{"compound": "Na3Mn3VSe8", "space_group": "R-3m", "method": "r2SCAN meta-GGA", "saturation magnetisation μ_0M_s [T]": 0.45, "spin polarization P at the Fermi energy [%]": 100}
{"compound": "La5AgTe8", "space_group": "I-4", "method": "r²SCAN+rVV10 shifted to the HSE06 gap", "static index of refraction (electronic only)": 3.25, "ε∞": 10.6, "refractive index n (λ = 589 nm)": 4.28, "optical anisotropy Δn in the long-wavelength limit": 0.043, "birefringence Δn at 589 nm": 0.247, "photon energy at which the direct absorption coefficient reaches 1 μm⁻¹ [eV]": 1.78}
{"compound": "Sr3Pd2Zn3", "space_group": "Cmcm", "method": "r2SCAN meta-GGA", "Im ε_inter at ħω = 0.5 eV": 80, "Im ε_inter at ħω = 0.75 eV": 53, "Im ε_inter at ħω = 1 eV": 36, "Im ε_inter at ħω = 1.25 eV": 26, "Im ε_inter at ħω = 1.5 eV": 17, "Im ε_inter at ħω = 2 eV": 13}
{"compound": "Mg6Pd5In", "space_group": "Immm", "method": "r2SCAN meta-GGA", "Im ε_inter at ħω = 0.5 eV": 85, "Im ε_inter at ħω = 0.75 eV": 39, "Im ε_inter at ħω = 1 eV": 16, "Im ε_inter at ħω = 1.25 eV": 8.3, "Im ε_inter at ħω = 1.5 eV": 5.6, "Im ε_inter at ħω = 2 eV": 6.2}
{"compound": "BaSrSi", "space_group": "P4/nmm", "method": "r²SCAN with spin–orbit coupling", "spin splitting of the valence band [meV]": 0.00, "valence-band spin-splitting coefficient α [eV Å]": 0.00, "spin splitting ΔCB [meV]": 0.00, "k-linear conduction-band spin-splitting coefficient [eV Å]": 0.00}
{"compound": "SrZrO2S", "space_group": "P4mm", "method": "r2SCAN meta-GGA", "hole effective mass mh* in the (001) plane [m_0]": 0.99, "effective mass of holes in the c direction [m_0]": 3.4}
{"compound": "Mn7O12", "space_group": "Im-3", "method": "r²SCAN+U", "plasma frequency [eV]": 1.98, "root mean square (RMS) electron velocity on the Fermi surface [×10⁵ m/s]": 2.60, "product of resistivity and mean free path [×10⁻¹⁶ Ω m²]": 34.8, "current spin polarisation P [%]": 100}
{"compound": "YAg6Ga2", "space_group": "P4/mmm", "method": "r2SCAN meta-GGA", "average QTAIM charge of Y [e]": 1.70, "average QTAIM charge of Ag [e]": -0.16, "average QTAIM charge of Ga [e]": -0.35}
{"compound": "Nd2BiN", "space_group": "P4/nmm", "method": "r²SCAN+rVV10", "5d orbital population per Nd atom (occupied states)": 1.7, "occupied Nd 5d band centre relative to EF [eV]": -2.54, "6s orbital population per Bi atom (occupied states)": 1.7, "occupied Bi 6s band centre relative to EF [eV]": -10.48, "6p orbital population per Bi atom (occupied states)": 3.8, "occupied Bi 6p band centre relative to EF [eV]": -1.91}
{"compound": "Y2ScGe2", "space_group": "P4/mbm", "method": "r2SCAN meta-GGA", "μ_Y [Bohr magnetons]": 0.05, "μ_Sc [Bohr magnetons]": 0.16}
{"compound": "MgCoRh2C", "space_group": "P4/mmm", "method": "r2SCAN meta-GGA", "Im ε_inter at ħω = 0.5 eV": 49, "Im ε_inter at ħω = 0.75 eV": 35, "Im ε_inter at ħω = 1 eV": 30, "Im ε_inter at ħω = 1.25 eV": 30, "Im ε_inter at ħω = 1.5 eV": 34, "Im ε_inter at ħω = 2 eV": 25}
{"compound": "Mg2RhGa3", "space_group": "C2/c", "method": "r2SCAN meta-GGA", "formation energy from the elements [eV atom⁻¹]": -0.3}
{"compound": "Mg3Co2In7", "space_group": "C2/c", "method": "r2SCAN meta-GGA", "saturation magnetisation μ_0M_s [T]": 0.057, "spin polarization P at the Fermi energy [%]": 0.0}
{"compound": "KS2AtO8", "space_group": "C2/m", "method": "r2SCAN meta-GGA", "2p orbital population per O atom (occupied states)": 4.8, "mean energy of the filled oxygen 2p states measured from the valence band edge [eV]": -3.17}
{"compound": "RbTlIBr", "space_group": "P4/mmm", "method": "r²SCAN+rVV10", "calculated Eg [eV]": 2.8}
{"compound": "Am3O3S", "space_group": "R-3", "method": "r2SCAN meta-GGA", "average QTAIM charge of Am [e]": 1.79, "average QTAIM charge of O [e]": -1.34, "average QTAIM charge of S [e]": -1.35}